- ThCN (space group C2/m, #12), (11$\bar{1}$) slab: r²SCAN ionization energy 4.5 eV
- Sc$_{2}$V$_{4}$O$_{9}$ (space group P$\bar{3}$c1, #165), (01$\bar{1}$2) slab: r²SCAN ionization energy 3.6 eV
- Sn$_{5}$S$_{6}$ (space group P$\bar{1}$, #2), (100) slab: r²SCAN ionization energy 5.3 eV
- ZnMnS2 (space group P3m1), (11-20) surface: r²SCAN ionization energy 6.0 eV
- ordered MgSe$_{0.5}$S$_{0.5}$ (space group P$\bar{4}$m2, #115), (112) slab: r²SCAN ionization energy 6.5 eV
- RbTl$_{2}$GeS$_{3}$ (space group C2/m, #12), (11$\bar{1}$) slab: r2SCAN+rVV10 ionization energy 4.5 eV
- In$_{2}$AlAsSe$_{3}$ (space group Cm, #8), (010) slab: r2SCAN+rVV10 ionization energy 5.7 eV
- PbS2 (space group P-3m1), (0001) surface: r2SCAN+rVV10 ionization energy 6.8 eV
- alpha-cristobalite gallium phosphate, (011) slab: r²SCAN ionization energy 8.2 eV
- CaMnGe (space group P4/nmm, #129), (001) slab: r²SCAN ionization energy 2.2 eV
- ilmenite silver antimonate (space group R$\bar{3}$, #148), (0001) slab: r²SCAN ionization energy 5.6 eV
- AcBi3S6 (space group P21/m), (101) surface: r2SCAN+rVV10 ionization energy 6.0 eV
- 2H-MoTe2 (space group P63/mmc), (0001) surface: r2SCAN+rVV10 ionization energy 5.0 eV; vs experimental value: ionisation energy 4.9 eV ((0001) face, photoemission)
- Tl$_{3}$OCl (space group P6$_{3}$/mmc, #194), (10$\bar{1}$0) slab: r2SCAN+rVV10 ionization energy 5.1 eV